1. MgP$_4$ (space group No. 14): an independent-particle absorption spectrum (r2SCAN+rVV10, shifted to HSE06's gap) Δn at 589 nm 0.373, optical constant n at 589 nm 3.40, computed offset of the absorption edge above E$_g$ 0.66 eV
2. Br$_6$Na$_3$Y (space group No. 14): r2SCAN+rVV10 volumetric mass density 3.69 g/cm^3, decomposition energy ΔE$_d$ (compound minus competing phases) 7 meV/atom, E$_{coh}$ 3.59 eV atom⁻¹
3. NiAs-type SbTi (space group No. 194): phonons alone in r2SCAN, at 300 K electron MFP at room temperature from r²SCAN 5.2 nm
4. Li$_2$PPt (space group No. 216): r²SCAN ΔH$_f$ -0.72 eV atom⁻¹